Crystal, Space group, System, Functional, Remark, Result
"SiO2 (amorphous, surface OH: 4.1 nm⁻²)", -, "band of the O-H stretch of OH bonded to Hf (one mode per cell) at the reacting site after the step (O)2Hf(NEtMe)2* + H2O → (O)2Hf(NEtMe)(OH)* + HNEtMe (earlier: Hf(NEtMe)4 binds at O-H and loses NEtMe as HNEtMe, then the grafted group loses NEtMe as HNEtMe to another O-H), A_cell = 1.5 nm²", r2SCAN+rVV10, "not checked against measurements; one small patch, and a learned potential made the glass; the product may have lower forms", "infrared intensity (per cell, field normal to the surface) 110 km/mol"
HfZrO4, P21, "substitutional Pt on the Hf site, alloy with an ordered atomic arrangement", HSE06, -, "distance from the Pt atom to its nearest neighbour, O (charge -1) 2.02 Å; displacement of the Pt atom from the lattice site (charge -1) 0.31 Å; distance from the Pt atom to its nearest neighbour, O (charge -2) 1.97 Å; displacement of the Pt atom from the lattice site (charge -2) 0.90 Å; distance from the Pt atom to its nearest neighbour, O (charge -4) 2.01 Å; displacement of the Pt atom from the lattice site (charge -4) 1.27 Å"
"aqueous conversion of [AsO(C2O4)(OH)]²⁻ (distorted seesaw, singlet, ligand bound by 2 carboxyl O) to [AsO(C2O4)(OH)]²⁻ (trigonal pyramidal, singlet, ligand bound by 1 carboxyl O)", -, "ligand, in any protonation state: oxalate", PBE0-D3(BJ)/SMD//B3LYP-D4 with no outer waters, not checked against measurements, standard Gibbs energy change at 25 °C 2.9 kJ/mol
interstitial B at the Σ5 (310)[001] symmetric tilt grain boundary in fluorite NiSi2, -, solute coverage of one atom per 0.92 nm², PBEsol, not checked against measurements; on the faces it's nearly two separate defects; the fracture surfaces are metastable; the cut leaves faces that lie above the crystal's plain ones, Rice-Wang change in the work of separation per solute atom (negative if embrittling) (solute left where the cleavage finds it) 0.06 eV
hydroxyl-terminated beta-Ga2O3 (010) surface carrying 5.8 OH/nm² at terminal sites and 5.8 OH/nm² at bridging sites, -, "surface O atom (bonded to 2 H; accepting an H bond from O, donating an H bond to F; 0.2 Å below the adsorbate-free surface's top heavy atom) beside reacted HF (split into F (on Ga) and H2O (with OH from the slab, with no bond to the surface)), θ = 0.73 nm⁻²", PBEsol ΔSCF on r2SCAN+rVV10 geometries, "its lab check passed, but had no case like this; other products may be lower", "core-level O 1s binding energy (from the vacuum level of the adsorbate-free surface, calibrated to one measured line) 538.88 eV; core-level O 1s binding-energy shift (relative to the substrate's own line) 3.11 eV"
a-InGaZnO4 (cooling rate 270 K/ps), -, "O atom (bonded to 2 In and 1 Ga; 2.72 Å from the defect) at an O vacancy with one H 4.6 Å away (charge +1; as H on metal; the missing O was bonded to 1 In and 3 Zn; the metals nearest to the vacant site are Zn at 1.9 Å, Zn at 2.3 Å, In at 2.6 Å, Zn at 2.9 Å and Ga at 3.2 Å)", r2SCAN, "not checked against measurements; a learned potential made the glass; includes a lasting rearrangement of the glass; without the cell's charged background, about 0.2 eV higher per unit of positive charge; with the core hole its sign may differ", initial-state O 1s binding-energy shift (relative to its element's mean in the defect-free film) 0.09 eV; initial-state O 1s binding-energy shift (relative to the same atom without the defect) 0.02 eV
4H-SiC, P63mc, "Mg–P defect pair (Mg_{Si}–P_{C}), most stable configuration of each charge state", r2SCAN, not checked against measurements, "relaxation volume (charge -1, Fermi level at the valence band top) 18.2 Å³; relaxation volume (charge -1, Fermi level at the conduction band bottom) 17.8 Å³; slope of the formation energy with tensile biaxial strain in the (001) plane (charge -1, Fermi level at the valence band top) -522 meV/%; slope of the formation energy with tensile strain under uniaxial stress along [100] (charge -1, Fermi level at the valence band top) -209 meV/%"
the reaction O2* → 2 O* on Ru(0001) precovered with 2.9 PF3 per nm², -, 1.02 nm² cell, rev-vdW-DF2, this method missed its lab check on clean surfaces' barriers; any barrier to entering the layer is left out; the saddle is mainly another motion than the bond's breaking, energy of the transition state relative to the gas-phase reactant -2.02 eV
gaseous Se(NEtMe)2, -, name: bis(ethylmethylamido)selenium, G0W0@ωB97X-D3(BJ)//ωB97X-D3(BJ), -, "binding energy of occupied level 7 (counted from the highest, with levels of like energy grouped) 12.7 eV; binding energy of occupied level 8 (counted from the highest, with levels of like energy grouped) 13.1 eV; binding energy of occupied level 9 (counted from the highest, with levels of like energy grouped) 13.5 eV; binding energy of occupied level 10 (counted from the highest, with levels of like energy grouped) 14.0 eV; binding energy of occupied level 11 (counted from the highest, with levels of like energy grouped) 14.6 eV; binding energy of occupied level 12 (counted from the highest, with levels of like energy grouped) 14.9 eV"
WSi2, -, "step running along the [1-11] direction on the (110) facet, C11b structure, unreconstructed, monolayer-high step", RPBE on rescaled PBEsol geometries, not checked against measurements; not resolved from the numerical error, step-step repulsion coefficient A (in an energy per length of A/w² for terraces of width w) -50 meV Å
gaseous VEt4, -, name: tetraethylvanadium, binary-encounter-Bethe (BEB) theory on Hartree-Fock orbitals with an ωB97M-V threshold, not checked against measurements, peak total electron-impact ionization cross section 26.3 Å²; electron energy at the peak of the ionization cross section 75 eV
Cu, Fm-3m, "Rh_Cu + H_i defect complex, separated by 3.18 Å, 3 host atoms adjacent to both, 6 Cu around H, 108-site supercell", r2SCAN, -, shortest H-Cu distance 1.80 Å
amorphous In-Ga oxide (In:Ga = 1:5), -, "O atom (bonded to 1 In and 2 Ga; 3.44 Å from the defect) at interstitial H (charge +1; as a hydroxyl; nearest metals Ga at 2.5 Å, Ga at 2.6 Å, In at 2.8 Å, Ga at 2.8 Å and In at 2.9 Å)", LAK on r2SCAN geometries, such values missed their lab check; a learned potential made the glass, quadrupole coupling C_Q of ¹⁷O 4.31 MHz
splitting of surface-bound AlH(CH3)2 into adsorbed Al(CH3)2 and one hydrogen adatom on the aluminum-terminated (110) face of Al3Ti precovered with 15.0 fluorine atoms per square nanometer, -, lateral cell area: 1.4 nm², harmonic transition-state theory on optB88-vdW//rev-vdW-DF2, the same calculation in rev-vdW-DF2 missed its lab check on clean surfaces' barriers; the surface itself rearranges; the layer has a lower arrangement that the search missed; the saddle has no imaginary mode on a rigid slab; may include a further rebuilding of the surface, "log10 of the backward rate constant in s⁻¹ (300 °C, per site at unit coverages) -0.2"
"bare WC(0001), ending in W", -, "ordered monolayer of the thiol C6H6S (R-SH → RS* + ½ H2, R = phenyl), 4.55 × 10¹⁴ molecules/cm², 2 per cell", BEEF-vdW on rev-vdW-DF2 geometries, not checked against measurements, "reaction energy per molecule (from the uncoated surface and the gas, negative if favourable) -2.30 eV; work function of the uncoated surface 5.11 eV"
SiGe (F-43m) with Mg on 6.25% of the Ge sites (1.5×10²¹ cm⁻³), -, "ordered alloy, periodic array of neutral dopants, at the undoped r2SCAN lattice, no spin-orbit coupling", HSE06 on r2SCAN geometries, not checked against measurements, calculated band gap of the undoped host 1.091 eV